| formula | symmetry | system | functional | result |
|---|---|---|---|---|
| In2GaAlN4 | Pm | - | PBE | computed E_gap 0.8 eV |
| orthorhombic molybdenum tin sulfide (MoSnS4) | Cmmm | pressurized to 2 GPa | r2SCAN | lattice constant a 7.969 angstrom; b-axis length 8.069 angstrom; lattice parameter c 3.867 angstrom; density 4.580 g/cm³; mean distance to the closest neighbouring atom 2.409 angstrom; shortest bond length from S to its first coordination sphere 2.363 angstrom |